DFT results

With r2SCAN+rVV10, we obtain for orthorhombic NaTeF5 [#62] a net magnetization of 0.00 μB per atom. With HSE06, we obtain for Mg6TiO8 [Fm-3m] a net magnetization of 0.00 μB per atom. Calculations on orthorhombic Sr3RhSn3 [#44] with r2SCAN yield a net magnetization of 0.00 μB per atom. With r2SCAN, we obtain for hexagonal MnCu4In [#186] a net magnetization of 0.71 μB per atom. Calculations on monoclinic LiAgGaF5 [#15] with r2SCAN yield a net magnetization of 0.00 μB per atom. Calculations on Gd2CoOs3Ge4 [P-4m2] with r2SCAN (remark: the magnetic order is undecided) yield a net magnetization of 0.00 μB per atom. Calculations on CaCu2O4 [I41/a] with r2SCAN+rVV10 yield a net magnetization of 0.00 μB per atom. With r2SCAN, we obtain for tetragonal LiAl5S8 [#111] a net magnetization of 0.00 μB per atom. Calculations on orthorhombic Sc4Se3S [#65] with r2SCAN yield a net magnetization of 0.00 μB per atom. Calculations on rhombohedral LuBi3O6 [#148] with r2SCAN yield a net magnetization of 0.00 μB per atom. With r2SCAN+U+rVV10, we obtain for cubic Co3Al2Si3O12 [#230] a net magnetization of 0.00 μB per atom. With r2SCAN+rVV10, we obtain for Hg2InBi5 [Cm] a net magnetization of 0.00 μB per atom. Calculations on Zr2TcIn [P4/mmm] with r2SCAN yield a net magnetization of 0.00 μB per atom. Calculations on monoclinic Zr2CuSi [#11] with r2SCAN yield a net magnetization of 0.10 μB per atom. In the lab, Fe3P (I-4) shows a saturation moment per atom of 1.44 μB (saturation, extrapolated). With r2SCAN, we obtain for schreibersite (Fe3P) a net magnetization of 1.74 μB per atom. Calculations on monoclinic BaMoTeO5F2 [#14] with r2SCAN yield a net magnetization of 0.00 μB per atom. With r2SCAN, we obtain for BaSrYNbO6 [F-43m] a net magnetization of 0.00 μB per atom. With r2SCAN+rVV10, we obtain for hexagonal RbZnBi [#194] a net magnetization of 0.00 μB per atom. Calculations on orthorhombic KNaS [#62] with r2SCAN yield a net magnetization of 0.00 μB per atom. With r2SCAN, we obtain for tetragonal Nb4Fe4Si7 [#139] a net magnetization of 0.00 μB per atom. With r2SCAN, we obtain for half-Heusler ScPdSb a net magnetization of 0.00 μB per atom. Calculations on monoclinic Cs2Ca3I8 [#12] with r2SCAN+rVV10 yield a net magnetization of 0.00 μB per atom. With r2SCAN, we obtain for orthorhombic CaPdBi [#62] a net magnetization of 0.00 μB per atom. With r2SCAN, we obtain for orthorhombic FeCoB2 [#26] (remark: the magnetic order is undecided) a net magnetization of 0.00 μB per atom. Calculations on monoclinic Ge(TeO3)2 [#14] with r2SCAN yield a net magnetization of 0.00 μB per atom. Calculations on orthorhombic FeSb2 [#58] with r2SCAN yield a net magnetization of 0.00 μB per atom. With r2SCAN, we obtain for hexagonal KCuTe [#194] a net magnetization of 0.00 μB per atom. Calculations on B1 MgS with r2SCAN yield a net magnetization of 0.00 μB per atom. With r2SCAN, we obtain for rhombohedral MnPd3O8 [#166] a net magnetization of 0.00 μB per atom. With r2SCAN, we obtain for orthorhombic Hf4BN2 [#74] a net magnetization of 0.00 μB per atom. With r2SCAN, we obtain for ZrNiSi2 [Cmcm] a net magnetization of 0.00 μB per atom. Calculations on cubic CaMg [#221] with r2SCAN+rVV10 yield a net magnetization of 0.00 μB per atom.